LaCp3 adsorbed on α-cristobalite SiO2(101) with 4.9 single silanols per nm², coverage 0.61 × 10¹⁴ cm⁻², molecular state by HSE06-D3//r2SCAN+rVV10 (remark: the same calculation in r2SCAN+rVV10 missed its lab check) => binding energy to the surface (negative if bound) -1.66 eV
H2 on the Sc/Si-terminated ScSi(010) surface (c < a < b setting) by RPBE//rev-vdW-DF2 (remark: the same calculation in rev-vdW-DF2 missed its lab check) => ΔE_ads (negative for stable adsorption) -0.05 eV